Calculated properties

Formula & Space group & System & Theory & Remark & Result \\
\hline
wurtzite GaN & - & Fe-N pair ($\mathrm{Fe_{Ga}}$–$\mathrm{N_{i}}$), charge -1, spin 3/2, about Cs symmetry, nucleus: N with 3 Ga at 1.91 Å and 1 Fe at 2.10 Å, 2.1 Å from the atom with the most spin & HSE06 hybrid DFT & - & isotropic ¹⁴N hyperfine coupling a 6.13 MHz; axial ¹⁴N hyperfine coupling b (A∥ = a + 2b) 0.84 MHz; quadrupole coupling eQVzz/h of ¹⁴N -1.21 MHz; field-gradient asymmetry η 0.05; net spin on the atom (in its Voronoi cell) 0.065 electrons; net s spin on the atom (in its PAW sphere) 0.006 electrons \\
BN & F$\bar{4}$3m & Co atom occupying a B lattice site ($\mathrm{Co_{B}}$), charge -1, spin 3/2, about Td symmetry, nucleus: N with 4 B at 1.54 to 1.57 Å, 3.98 Å from the atom with the most spin, mean of 12 alike & r2SCAN on HSE06 geometries & in a test radical the isotropic part was over 25% off the all-electron value & isotropic ¹⁴N hyperfine coupling a 1.35 MHz; axial ¹⁴N hyperfine coupling b (A∥ = a + 2b) 0.23 MHz \\
wurtzite AlN & P63mc & interstitial N next to interstitial N, charge +1, spin 1/2, about C1 symmetry, nucleus: N with 1 N at 1.40 Å and 3 Al at 1.88 to 1.93 Å, 1.4 Å from the atom with the most spin & HSE06 hybrid DFT & - & isotropic ¹⁴N hyperfine coupling a 0.10 MHz; axial ¹⁴N hyperfine coupling b (A∥ = a + 2b) 3.55 MHz; quadrupole coupling eQVzz/h of ¹⁴N 5.10 MHz; field-gradient asymmetry η 0.06; net spin on the atom (in its Voronoi cell) 0.054 electrons; net p spin on the atom (in its PAW sphere) 0.031 electrons \\
anatase TiO$_2$ & I4$_1$/amd & N-N pair ($\mathrm{N_{O}}$–$\mathrm{N_{O}}$), charge -1, spin 1/2, about C1 symmetry, nucleus: N with 3 Ti at 1.87 to 1.92 Å, part of the defect, 2.7 Å from the atom with the most spin & PBEsol on HSE06 geometries & this charge is never the stable one & isotropic ¹⁴N hyperfine coupling a 7.64 MHz; axial ¹⁴N hyperfine coupling b (A∥ = a + 2b) 6.91 MHz; quadrupole coupling eQVzz/h of ¹⁴N 2.27 MHz; net spin on the atom (in its Voronoi cell) 0.153 electrons \\
ferroelectric orthorhombic HfO$_2$ & - & C-N pair ($\mathrm{C_{O}}$–$\mathrm{N_{O}}$), charge 0, spin 1/2, on the O site with 4 Hf at a mean 2.18 Å and the O site with 4 Hf at a mean 2.18 Å, about C1 symmetry, nucleus: N with 1 C at 1.45 Å and 4 Hf at 2.13 to 2.53 Å, part of the defect, 1.45 Å from the atom with the most spin & DD-PBE0 on HSE06 geometries & the electron may be partly the host's own & isotropic ¹⁴N hyperfine coupling a 2.56 MHz; axial ¹⁴N hyperfine coupling b (A∥ = a + 2b) 7.66 MHz; net spin on the atom (in its Voronoi cell) 0.156 electrons \\
alpha-quartz GeO$_2$ & P3$_1$21 & N-N pair ($\mathrm{N_{O}}$–$\mathrm{N_{O}}$), charge +1, spin 1/2, about C1 symmetry, nucleus: N with 1 N at 1.35 Å and 2 Ge at 1.95 to 1.96 Å, part of the defect and with the most spin & DD-PBE0 on HSE06 geometries & - & isotropic ¹⁴N hyperfine coupling a 33.2 MHz; axial ¹⁴N hyperfine coupling b (A∥ = a + 2b) 26.6 MHz; quadrupole coupling eQVzz/h of ¹⁴N 3.35 MHz; net spin on the atom (in its Voronoi cell) 0.494 electrons \\
β-Si$_3$N$_4$ & P6$_3$/m & C-Ge pair ($\mathrm{C_{Si}}$–$\mathrm{Ge_{Si}}$), charge -1, spin 1/2, about C1 symmetry, nucleus: N with 2 Si at 1.63 Å, 2.45 Å from the atom with the most spin & r2SCAN on HSE06 geometries & in a test radical the isotropic part was over 25% off the all-electron value & isotropic ¹⁴N hyperfine coupling a 18.5 MHz; axial ¹⁴N hyperfine coupling b (A∥ = a + 2b) 1.39 MHz \\